r2SCAN molecular dynamics gives one impact of a neutral 5 eV H atom on Cl/Si(100)-(2×1) (two Cl per dimer, one on each atom) (incident along the normal, on a line that passes 1.91 Å from Si 1.2 Å below the top and 0.14 Å from Si 2.5 Å below the top, slab at 0 K, depths below the host's highest atom, negative above it) (remark: one trajectory, not a mean) a kinetic energy (KE) of the substrate atoms at a simulation time of 40.2 fs of 0.24 eV and a kinetic energy (KE) of the substrate atoms at a simulation time of 80.5 fs of 0.31 eV.

r2SCAN molecular dynamics predicts that one impact of a neutral 15 eV He atom on clean (100)-oriented tungsten surface (normal impact, aim point at in-plane distances of 1.16 and 1.63 Å from two outermost-layer W atoms, sample at 0 K, depths referenced to the topmost host atom, negative outward) (remark: one trajectory, not a mean) has a kinetic energy (KE) of the substrate atoms at a simulation time of 18.7 fs of 0.92 eV, a kinetic energy (KE) of the substrate atoms at a simulation time of 23.7 fs of 1.72 eV, a kinetic energy (KE) of the substrate atoms at a simulation time of 26.7 fs of 2.54 eV, a kinetic energy (KE) of the substrate atoms at a simulation time of 30.2 fs of 3.62 eV, a kinetic energy (KE) of the substrate atoms at a simulation time of 43 fs of 4.31 eV and a kinetic energy (KE) of the substrate atoms at a simulation time of 52.6 fs of 3.67 eV.